DFT results

Compound & Space group & Case & Theory & Remark & Result \\
\hline
wurtzite ZnO & P63mc & N on O's site next to S on O's site, charge +2, spin 1/2, about C1 symmetry, nucleus: Zn with 2 O at 1.85 to 1.86 Å, 1 N at 2.07 Å and 1 S at 2.38 Å, 2.07 Å from the atom with the most spin & DD-PBE0 on HSE06 geometries & the isotropic part lacks core polarization & isotropic part of the zinc-67 hyperfine coupling -7.86 MHz; b(⁶⁷Zn) (hyperfine convention A∥ = a + 2b) 5.63 MHz \\
adsorbate-free Si0.25Ge0.75(001)-2×1 & - & band of the antisymmetric Si-H stretch of SiH2 bonded to two Si (one mode per cell) at the reacting site after the step Si2H6(g) → Si2H5* + H* (at the two atoms of one dimer (bare Si and bare Si)), slab model with a cell area of 2.5 nm² & r2SCAN+rVV10 & not checked against measurements; the product may have lower forms & infrared intensity per cell for polarization perpendicular to the surface 0.1 km/mol \\
saddle point for the gas-phase Ga(CH3)2(NH2) + NH3 → Ga(CH3)(NH2)2 + CH4 protonolysis reaction & - & singlet-state reaction & ωB97X-D3(BJ) & - & H···C separation in the nascent bond 1.43 Å; H–C Mayer bond order (forming bond) 0.46 \\
formation of solid ZrSi2 from ZrI4(g), 2 SiHCl3(g) and 4 H2(g) with release of 6 HCl(g) and 4 HI(g) & - & - & rev-vdW-DF2 & this method missed its lab check, putting depositions too far uphill & electronic contribution to the reaction energy 7.47 eV; reaction free energy ΔG(T = 200 °C, pi = 1 bar for each gas) 5.36 eV; reaction free energy ΔG(T = 300 °C, pi = 1 bar for each gas) 4.95 eV; reaction free energy ΔG(T = 400 °C, pi = 1 bar for each gas) 4.54 eV \\
p(2×2)-O/Pt(111) (0.25 ML, fcc hollow) & - & surface Pt atom (bonded to 9 Pt, and to Ru of the adsorbate; 0.8 Å below the adsorbate-free surface's top heavy atom) beside the adsorbed product of the step RuCp2 → C10H9Ru* + H* (RuCp2 dissociates at a C-H bond of a ring), at a coverage of 0.94/nm² & r2SCAN+rVV10 & the program warned about the relaxation's electronic state; the product may have lower forms & smallest bonded Pt–Pt distance 2.71 Å; length of the longest platinum–platinum bond 3.04 Å; surface–adsorbate Pt–Ru bond length 2.94 Å \\
Mn replacing Si at the Σ11 (113)[1-10] STGB in fluorite-structure NiSi2 & - & 1 solute atom per 0.72 nm² & RPBE & not checked against measurements & lowest segregation energy, referenced to a substitutional site in bulk NiSi2 (negative values favour segregation) -0.51 eV \\
1L In2SSe2 (α-In2Se3 prototype, bottom→top S-In-Se-In-Se) & - & the polar form is the one with its fourfold metal below, uniform polarization reversal at fixed lattice, at the transition state & r2SCAN+rVV10 & not checked against measurements & distance from 6-fold coordinated indium to the nearest sulfur atom 2.54 Å; maximum In–S bond length for In with coordination number 6 2.59 Å; distance from 6-fold coordinated indium to the nearest selenium atom 2.82 Å; maximum In–Se bond length for In with coordination number 6 3.05 Å; distance from 4-fold coordinated indium to the nearest selenium atom 2.52 Å; maximum In–Se bond length for In with coordination number 4 2.64 Å \\
aqueous-phase Zr–O bond scission in the ZrO2 cluster model Zr(OH)3-OZr(OH)3 by CH3COOH & - & 3 extra explicit H2O, [etchant] = 1 M, incoming ligand coordinates to the metal first & ωB97M-V/C-PCM//B3LYP-D4 & this method missed its lab check; in ωB97M-V/SMD it lies below a neighboring minimum, so is no barrier from that side; includes the metal's uptake of water; the metal may hold too few waters; forms with a further bridge, which can be much lower, were left out & ΔG of TS2 vs. separated reactants (H transfer, 25 °C) -124.1 kJ mol⁻¹ \\